Simulation summary

orthorhombic PdGe₃O₈ [Cmmm] by hybrid DFT (HSE06) => calculated band-gap energy 2.60 eV